Simulation summary

Within HSE06, monoclinic HfO2 [P21/c] (temperature: 300) is found to have a HSE06 BTE lattice thermal conductivity κL in the best-conducting direction at 300 K of 13.19 W m-1 K-1, a mean lattice contribution to the thermal conductivity at 300 K with all elements monoisotopic (Boltzmann equation, HSE06) of 12.18 W m-1 K-1, a proportion of heat-carrying phonon scattering due to 4-phonon interactions at 300 K (Peierls-Boltzmann equation, HSE06 hybrid functional) of 4.0 %, a phonon mean-free-path at a normalised accumulated thermal conductivity of 0.5 at 300 K (Peierls–Boltzmann equation, HSE06) of 38.4 nm, an a-axis lattice thermal conductivity at 300 K (BTE, HSE06) of 12.41 W m-1 K-1 and a bb component of the lattice thermal conductivity tensor at 300 K (BTE with HSE06 force constants) of 13.19 W m-1 K-1. In experiments on it, the thermal conductivity is 1.14 W/(m K) (monoclinic).
CuIn3Sb2Te2 [P-4m2] (temperature: 300) was studied in HSE06, where its HSE06 BTE lattice thermal conductivity κL in the best-conducting direction at 300 K equals 7.76 W m-1 K-1, its mean lattice contribution to the thermal conductivity at 300 K with all elements monoisotopic (Boltzmann equation, HSE06) equals 6.98 W m-1 K-1, its proportion of heat-carrying phonon scattering due to 4-phonon interactions at 300 K (Peierls-Boltzmann equation, HSE06 hybrid functional) equals 17.6 %, its phonon mean-free-path at a normalised accumulated thermal conductivity of 0.5 at 300 K (Peierls–Boltzmann equation, HSE06) equals 102.0 nm, its a-axis lattice thermal conductivity at 300 K (BTE, HSE06) equals 7.76 W m-1 K-1 and its bb component of the lattice thermal conductivity tensor at 300 K (BTE with HSE06 force constants) equals 7.76 W m-1 K-1.